Calculated properties

BaRu2O8 (C2/m, no. 12) was studied in DFT-r2SCAN, where its unsigned quadrupole coupling constant (QCC) of Ru equals 75.4 MHz and its highest-frequency Ru NQR line equals 21.5 MHz. Within DFT-r2SCAN, Zr6Zn23 (Fm-3m, no. 225) is found to have a NN Zn–Zn separation of 2.48 Å and a distance between the nearest zirconium and zinc atoms of 2.91 Å. AgZn2GaSe4 (I-42m) was studied in GW (G0W0@r2SCAN), where its theoretical VBM–CBM gap equals 1.99 eV. Within DFT-r2SCAN, Ti4VFe5 (P4/mmm, no. 123) is found to have a total magnetic moment per atom of 0.27 μB/atom.